Formula  Space group  Theory  Result
ScAgAl$_2$ intermetallic  P4/mmm  DFT-r2SCAN  interband ε$_2$ at 3 eV 10; interband ε$_2$ at 5 eV 11
Pt2GaSn  P-6m2  DFT-r2SCAN  interband ε$_2$ at 0.5 eV 7.7; interband ε$_2$ at 0.75 eV 5.0; interband ε$_2$ at 1 eV 6.3; interband ε$_2$ at 1.25 eV 11; interband ε$_2$ at 1.5 eV 18; interband ε$_2$ at 2 eV 10
CaNi$_2$Sb$_2$ (calcium nickel antimonide)  P4/nmm  DFT-r2SCAN  interband ε$_2$ at 0.5 eV 64; interband ε$_2$ at 0.75 eV 38; interband ε$_2$ at 1 eV 24; interband ε$_2$ at 1.25 eV 17; interband ε$_2$ at 1.5 eV 11; interband ε$_2$ at 2 eV 8.3
CuTe$_2$ (copper telluride)  P$\bar{3}$m1  r²SCAN+rVV10  interband ε$_2$ at 3 eV 3.2; interband ε$_2$ at 5 eV 4.6
MnRh$_4$Ga$_3$ intermetallic  Pmmm  DFT-r2SCAN  interband ε$_2$ at 0.5 eV 33; interband ε$_2$ at 0.75 eV 30; interband ε$_2$ at 1 eV 29; interband ε$_2$ at 1.25 eV 24; interband ε$_2$ at 1.5 eV 21; interband ε$_2$ at 2 eV 17
Mg$_8$Rh intermetallic  I4/mmm  DFT-r2SCAN  interband ε$_2$ at 3 eV 8.3; interband ε$_2$ at 5 eV 1.7
CaZrPt$_2$ intermetallic  P4/mmm  DFT-r2SCAN  interband ε$_2$ at 0.5 eV 36; interband ε$_2$ at 0.75 eV 38; interband ε$_2$ at 1 eV 39; interband ε$_2$ at 1.25 eV 21; interband ε$_2$ at 1.5 eV 15; interband ε$_2$ at 2 eV 11
Fe3Zn  Cmmm  DFT-r2SCAN  interband ε$_2$ at 3 eV 15; interband ε$_2$ at 5 eV 6.6